[mBEEF] Zr₈FeCoZn₂ (I4/mmm): density of states within about 0.4 eV of the Fermi level = 0.718 states/eV per atom, spin polarisation near the Fermi level = -10.31 %, largest spin moment on one atom = 1.436 μB
[PBEsol] LaTeF (P4/nmm): hole mass (harmonic mean over directions) = 0.379 m_e
[SevenNet-l3i5 (machine-learned potential)] Pd3Cu3Au2 (Cmmm), +2% biaxial strain in the (001) plane, other dimensions held: energy relative to the unstrained cell = 10.91 meV/atom, mean in-plane stress, positive in tension = 5.589 GPa
[HSE06] ordered Mg₀.₅Zn₀.₅S (P4̄m2), +1.5% biaxial strain in the (001) plane: theoretical band gap = 3.66 eV
[rev-vdW-DF2] δ-GaSe (P6₃mc): mean electron effective mass = 0.10 m_e; vs experiment: GaSe (phase not stated): electron mass 1.6 m_e (along c, indirect-gap conduction band minimum)
[r2SCAN] CsRbCu₂F₆ (I422), at 4 GPa: theoretical band gap = 0.00 eV
[rVV10] SiH₄ (I4̄3m): theoretical smallest direct gap = 6.608 eV
[PBEsol+DMFT] half-Heusler ErNiSb (F4̄3m): largest lasting moment of a d shell in the paramagnet = 0.012 μB, largest instantaneous moment of a d shell = 0.951 μB